Simulation summary

When Cd2AsCl (space group P3m1) is calculated with PET-MAD-S 1.6 (machine-learned potential), the VRH shear modulus G is 10.32 GPa, the E_Hill is 27.92 GPa, the elastic stiffness constant C11 is 67.27 GPa, the elastic stiffness constant C12 is 41.53 GPa, the elastic stiffness constant C13 is 17.75 GPa and the elastic stiffness constant C33 is 31.04 GPa.